## the gas-phase dissociative electron attachment e⁻ + GeCl4(NHMe2) → GeCl4⁻ + HNMe2
ωB97M-V//ωB97X-D3(BJ) results
remark: not checked against measurements
thermochemical threshold energy at 0 K: -1.59 eV

## monoclinic ZrO2, mercury at the zirconium position, charge -2, atom: O with 2 Zr at 1.97 to 2.08 Å and 1 Hg at 2.22 Å, 2.2 Å from the defect
HSE06 ΔSCF on r²SCAN geometries results
remark: such values missed their lab check
core-level O 1s binding-energy shift (relative to the same site in the perfect crystal): -0.83 eV
core-level O 1s binding-energy shift (relative to the mean over O's sites in the perfect crystal): -1.08 eV

## O vacancy decorated with 2 F atoms near the amorphous Al2O3/amorphous InGaZn4O7 interface, a-InGaZn4O7 side of interface 1, d = 1.0 Å
HSE06 results
remark: one site in one model; not checked against measurements
binding energy (positive if bound) relative to 2 free F atoms (charge 0 before and after): 9.23 eV

## an intermediate of the gas-phase insertion Al(CH3)2Cl + SiH2 → Al(SiH2Cl)(CH3)2, singlet, with both the old and the new bonds
ωB97X-D3(BJ) results
Al-Cl distance (bond that the reaction breaks): 2.51 Å
Al-Cl Mayer bond order (bond that the reaction breaks): 0.40
Al-Si distance (bond that the reaction forms): 2.40 Å
Al-Si Mayer bond order (bond that the reaction forms): 0.77
Si-Cl distance (bond that the reaction forms): 2.20 Å
Si-Cl Mayer bond order (bond that the reaction forms): 0.82